Calculated properties

Sc6AlSnC2 (Fm-3m, no. 225) by PET-OMAD-S (machine-learned potential) → modulus of rigidity (Hill average) 86.11 GPa, Hill-averaged Young's modulus 201.0 GPa, highest Γ-point phonon frequency of the simulation cell 553.3 cm^-1, energy of mixing ΔE_mix (reference states: Sc3AlC and Sc3SnC, both in space group Pm-3m) -15.05 meV/atom, ν_VRH 0.167, longitudinal sound velocity v_l (polycrystalline) 7.270 km s⁻¹
Zr3Pt4As4 (I-42m) by HISS → calculated smallest direct gap 1.297 eV, orientationally averaged effective hole mass (harmonic average) 0.304 mₑ